DFT results

1. GaAl3S4Se2 (No. 8): LAK electron effective mass 0.48 m_e
2. Hf2TiS4Se2 (Cm): r²SCAN+rVV10 (remark: doubtful) electron effective mass 0.68 m_e
3. CuCsC2 (No. 123): DFT-r2SCAN electron effective mass 0.44 m_e
4. Bi3Pd4Zr3As (No. 23): DFT-PBEsol electron effective mass 0.24 m_e
5. InNaCs2Br2Cl4 (No. 139): DFT-PBEsol electron effective mass 0.38 m_e
6. AlGaIn2Sb2AsP (No. 8): DFT-HSE06 electron effective mass 0.07 m_e
7. Mg3STe2 (No. 44): DFT-r2SCAN electron effective mass 0.23 m_e
8. AlNbO4 (I-4m2): DFT-PBEsol (remark: doubtful) electron effective mass 0.53 m_e
9. Al3Ga2InSe3S3 (No. 157): DFT (LDA) electron effective mass 0.47 m_e
10. La3Ca3AsP2S3 (No. 8): HISS (remark: doubtful) electron effective mass 0.34 m_e
11. Mg3Hg2Se5 (I-4m2): DFT-r2SCAN electron effective mass 0.15 m_e
12. Sc2S2Te (No. 71): M11-L electron effective mass 1.00 m_e
13. Ga2InLuN4 (No. 82): r²SCAN+D3(BJ)-ATM electron effective mass 0.21 m_e
14. K5H4Cl (No. 71): DFT-PBEsol electron effective mass 0.61 m_e
15. Ca3Sr3GeS8 (No. 166): r²SCAN+rVV10 electron effective mass 0.35 m_e
16. Nb2LiKO6 (No. 160): DFT-PBEsol electron effective mass 0.81 m_e
17. HfSnS4 (No. 160): rVV10 electron effective mass 1.07 m_e
18. AgMgAsO4 (No. 63): DFT-PBEsol electron effective mass 0.32 m_e
19. PbGe2Te3 (No. 8): HSE12 (remark: doubtful) electron effective mass 0.25 m_e
20. Zn3BeSeTe2S (No. 25): r²SCAN+D3(BJ) electron effective mass 0.21 m_e
21. Be2SeTe (I-42d): DFT-r2SCAN (remark: doubtful) electron effective mass 0.34 m_e
22. Sn2HgZnP3Sb (No. 1): DFT-HSE06 electron effective mass 0.05 m_e
23. Cs4Na3LiSe4 (I-42m): DFT-r2SCAN electron effective mass 0.27 m_e
24. Fr4ClBr3 (No. 221): DFT-HSE06 electron effective mass 0.35 m_e
25. SrGeN2O8 (No. 12): AM05 electron effective mass 0.67 m_e
26. ZnSe2C2O6F6 (No. 148): MVS electron effective mass 0.98 m_e
27. Mg2Ge3O8 (C2/m): r²SCAN+D3(BJ)-ATM electron effective mass 0.34 m_e
28. lanthanum orthoantimonate (LaSbO4) (No. 15): DFT (LDA) electron effective mass 0.43 m_e
29. In4BP3Sb2 (No. 8): HSEsol electron effective mass 0.27 m_e
30. V2SnBaO8 (No. 164): PBEsol+U (remark: doubtful) electron effective mass 3.27 m_e
31. Cs2N3I (No. 127): rMS-RPBEl electron effective mass 0.77 m_e
32. SnGa3CN3 (No. 6): r²SCAN+D3(BJ)-ATM electron effective mass 0.15 m_e